Computed values

With HSE06 ΔSCF on r2SCAN+rVV10 geometries, we obtain for an N atom (in Cl4H5HfN3Ta; bonded to H, Ta and Hf) of the adsorbed product of the step Hf-N-H* + TaCl5 → Hf-N-TaCl4* + HCl (earlier: HfCl4 binds at N-H and loses Cl as HCl, then NH3 replaces the grafted group's Cl with NH2, releasing HCl (three times)) on β-Si₃N₄(0001) (6.0 NH₂/nm², 6.0 NH/nm²) (adsorbed at an areal density of 0.67/nm²) (remark: not checked against measurements; the product may have lower forms) a core-level N 1s binding-energy shift (relative to N bonded to 3 H in gaseous NH3) of -5.50 eV.
Calculations on an N atom (in C2H7NSi; bonded to 2 C and Si) of the adsorbed product of the step O-H* + O-SiH(NMe2)2* → (O)2SiH(NMe2)* + HNMe2 (earlier: SiH(NMe2)3 binds at O-H and loses NMe2 as HNMe2) on a-SiO₂ with OH coverage of 4.1 nm⁻² (adsorbed at an areal density of 0.69/nm²) with PBEsol ΔSCF on r2SCAN+rVV10 geometries (remark: not checked against measurements; one small patch, and a learned potential made the glass; the surface is metastable, as it has a lower form; the product may have lower forms) yield a core-level N 1s binding-energy shift (relative to N bonded to 2 C and Si in gaseous SiH(NMe2)3) of 0.58 eV.